DFT results

Formula; Functional; Remark; Result
YP (100) on a CdTe (100) substrate; r²SCAN+rVV10 with HSE06 band edges; this method failed a lab check: a barrier's change between two metals on one substrate; "Schottky barrier to the conduction band 0.787 eV; Schottky barrier to the valence band 0.504 eV"
TiSe2 (0001)/InNbO4 (110); r²SCAN+rVV10; this method failed a lab check: work of separation; W_sep 0.346 J/m²
P-6m2 LiPd(10-11) on Cmc21 Si2N2O(100); r²SCAN+rVV10; -; shortest nearest-neighbour distance across the interface 1.73 angstrom
SrS2 (112) on top of InP (110); r²SCAN+rVV10 with HSE06 band edges; -; "VBO (SrS2 relative to InP) 0.173 eV; CBO (SrS2 relative to InP) 1.17 eV"